Computed values

crystal & symmetry & functional & ΔH_f [eV/atom] \\
\hline
Fe₇InAl₄ & P3̄m1 & DFT (r2SCAN) & -0.09 \\